[r2SCAN+rVV10] bare Si(100), with buckled dimers (p(2×2)), surface Si atom (bonded to 3 Si, and to O of the adsorbate; 0.4 Å below the adsorbate-free surface's top heavy atom) beside intact adsorbed Si(OEt)4, coverage 0.85 per nm² (remark: at best metastable, as a reacted form is lower): shortest Si–Si bond length = 2.37 angstrom, maximum bond distance r_max(Si–Si) = 2.41 angstrom, r(Si_surf–O_ads) = 1.87 angstrom